First-principles data

crystal & symmetry & case & method & result \\
\hline
gaseous W(CO)4⁻ & - & doublet, anion of: tetracarbonyltungsten & ωB97X-D3(BJ) & shortest W-C distance (center to ligand) 1.928 Å; longest W-C distance (center to ligand) 2.031 Å; smallest C-W-C angle 85 degrees; largest C-W-C angle 174 degrees \\
gaseous W(C2H4)(CO)4 & - & name: tetracarbonyl(ethylene)tungsten & ωB97X-D3(BJ) & shortest W-C distance (center to ligand) 1.976 Å; longest W-C distance (center to ligand) 2.287 Å; smallest C-W-C angle 85 degrees; largest C-W-C angle 164 degrees; smallest C-W-C2H4 angle 98 degrees; largest C-W-C2H4 angle 134 degrees \\
WC & No. 187 & structure type WC, shear plane (10$\bar{1}$0), shear direction [$\bar{1}$2$\bar{1}$0], other σ$_{ij}$ = 0 & r2SCAN & shortest W-C distance (among the unstrained crystal's neighbours, at the highest stress) 2.11 Å; longest W-C distance (among the unstrained crystal's neighbours, at the highest stress) 2.31 Å \\
gaseous WCp2H⁻ & - & singlet, anion of: bis(cyclopentadienyl)hydridotungsten & ωB97X-D3(BJ) & shortest W-C distance (center to ligand) 2.224 Å; longest W-C distance (center to ligand) 2.299 Å; W-H distance (center to ligand) 1.750 Å; Cp-W-Cp angle 153 degrees; Cp-W-H angle 104 degrees \\